Simulation summary

At the HSE06@PBE level, rhombohedral boron subphosphide (B$_{6}$P) (No. 166) shows a computed band gap of 3.21 eV. Experiment gives it a band gap of 3.4 eV (rhombohedral, 298 K, indirect).